Simulation summary

- amorphous Ga-Zn mixed oxide with a molar Ga-to-Zn ratio of 1:5, Zn atom (bonded to 4 O; to 5 O without the defect; 3.65 Å from the defect) at an O vacancy holding two H (charge 0; as two H on metals; the missing O was bonded to 1 Ga and 3 Zn; nearest metals Ga at 1.8 Å, Zn at 2.0 Å, Zn at 2.7 Å, Zn at 2.8 Å and Zn at 3.1 Å): DFT-r2SCAN (remark: not checked against measurements; a learned potential made the glass; with the core hole its sign may differ) initial-state Zn 1s core-level shift (CLS) from the mean Zn binding energy in the defect-free film -0.21 eV, change in the atom's initial-state Zn 1s binding energy on introducing the defect 0.24 eV
- amorphous In-Ga-Zn oxide (In:Ga:Zn = 2:1:3), Zn atom (bonded to 4 O; 3.67 Å from the defect) at an O vacancy (charge 0; the missing O was bonded to 1 In, 1 Ga and 2 Zn; nearest metals Zn at 1.6 Å, Zn at 1.6 Å, In at 2.0 Å, Ga at 2.3 Å and Zn at 3.3 Å): DFT-r2SCAN (remark: not checked against measurements; a learned potential made the glass; with the core hole its sign may differ) initial-state Zn 1s core-level shift (CLS) from the mean Zn binding energy in the defect-free film -0.40 eV, change in the atom's initial-state Zn 1s binding energy on introducing the defect -0.14 eV